First-principles data

Q: What does DFT (LDA) give for Hf2TiTe6 [P-31m] (remark: doubtful: it includes the strain energy of another functional's geometry)?
A: The energy relative to the composition-weighted average of TiTe2 and HfTe2 in their P-3m1 forms is 9.313 meV atom⁻¹.